First-principles data

| Compound | System | Functional | Remark | Net spin on all the Ca atoms [electrons] | Net spin on all the O atoms [electrons] | Net spin on all the Y atoms [electrons] |
|---|---|---|---|---|---|---|
| cubic yttrium oxide | Ca-on-Y substitution adjacent to a Ca-on-Y substitution (Ca_{Y}–Ca_{Y}), q = -1, S = 1/2, 6-fold and 6-fold coordinated Y sites with mean O–Y distances of 2.28 and 2.28 Å, approximate C1 symmetry | HSE06 | this charge is never the stable one | 0.00 | 1.02 | -0.02 |